Computed values

With r²SCAN+rVV10, we obtain for a neutral Ni-on-Ga antisite (4-fold site) in SrPtNiGa2 [P4/nmm] (30-atom cell) a density of states within about 0.4 eV of the Fermi level of 0.522 states/eV per atom.